Computed values

With DFT-PBEsol, we obtain for HfPtSi$_2$ [No. 47] a density of states N(E) averaged over approximately E$_F$ ± 0.2 eV of 0.504 states/eV per atom and an average Fermi velocity of 5.690 10⁵ m/s.
Calculations on ferroelectric lithium niobate with HSEsol yield a computed direct band gap of 4.873 eV. Measurements on LiNbO3 (R3c) find a smallest direct gap of 4.0 eV (single crystal, 298 K, direct transition).
Calculations on CrZrHfN3 [I4mm] with SCAN yield a volume of 11.1 Å3/atom.
Calculations on LiCuO2 [Cmcm] with DFT-PBEsol yield a volume of 10.4 Å3/atom.